Calculated properties

We ran HSE06 on a (0 1 0)-oriented intermetallic Mg₂Pt₃Al surface in Cmmm, No. 65 (6.2-Å-thick slab) and found that its work function is 4.4 eV.

When a (110) film of Zr4FeAg (about 9 Å thick, with Hf for the outermost Zr) is calculated with r2SCAN, the work function is 3.3 eV.

We ran r2SCAN on a (1 0 0)-oriented intermetallic Mg₄RhCu surface in I422, No. 97 (9.5-Å-thick slab) and found that its work function is 3.5 eV.

When a (1 1 0)-oriented intermetallic TiNb₃ surface in Fm3̄m, No. 225 (13.8-Å-thick slab) is calculated with r2SCAN+SOC, the work function is 4.5 eV.

When a (1 0 1)-oriented intermetallic Mn₃Ni₂ surface in P4/mmm, No. 123 (10.8-Å-thick slab) is calculated with HSE06, the work function is 3.5 eV.

When a (001) film of Ca3InGa (about 8 Å thick ({110} on the underlying tetragonal axes), with Li for the outermost Ca) is calculated with MS-B86bl, the work function is 3.5 eV.

We ran HSE06 on a (101)-oriented film of palladium silicide Pd₄Si (~9 Å thick, outermost Pd replaced by Pt) and found that its work function is 5.1 eV.

When the (110) surface of V9Mo2 in C2/m (7.9 Å film) is calculated with HISS, the work function is 4.2 eV.

We ran HSE06 on a (101)-oriented film of intermetallic Ru₂PtAl₃ (parent-cubic {310} orientation, thickness of about 11 Å, with replacement of the outermost aluminum by copper) and found that its work function is 4.4 eV.

When the (001) surface of Ti2Sn in Cmcm (8.9 Å film) is calculated with r2SCAN, the work function is 4.2 eV.

When a (0 1 0)-oriented intermetallic MoPd₅ surface in Cmmm, No. 65 (11.6-Å-thick slab) is calculated with LDA, the work function is 4.9 eV.

We ran PBEsol on a (1 1 0)-oriented intermetallic HfPtNiIn surface in F4̄3m, No. 216 (11.3-Å-thick slab) and found that its work function is 4.3 eV.